DFT results

Within PBEsol, L12 Ga3Sc (No. 221) is found to have a mass density of 6.344 g/cm^3, an average distance from each atom to its closest neighbor of 2.865 angstrom, a cell parameter a of 4.052 angstrom and an average Ga-site bond length (12 nearest neighbors) of 2.865 angstrom. Experimentally, it has a = 4.095 Å (AuCu3 type).
BAlP2 (P3m1) was studied in PBEsol, where its cell volume per atom equals 16 Å³ per atom.
Within PBE0@PBE, rock-salt SrO (Fm-3m) (at 12 GPa) is found to have a theoretical energy gap of 5.7 eV. Measurements on SrO (Fm-3m) at ambient pressure find a band gap of 5.7 eV.
Within PBEsol, ZnCd (No. 227) is found to have a mass density of 8.179 g/cm^3, an average distance from each atom to its closest neighbor of 2.862 angstrom, a cell parameter a of 6.610 angstrom and an average Cd-site bond length (8 nearest neighbors) of 2.862 angstrom.